DFT results

1. ordered Hf0.5Zr0.5O2 (space group Pc), point defect C_O, polar orthorhombic phase, alternating Hf and Zr (001) planes, -2 charge state, 4-fold coordinated O site, C1 symmetry: PBEsol at r²SCAN's lattice mean distance from C to 2 Hf neighbours (for the defect's C) 2.120 Å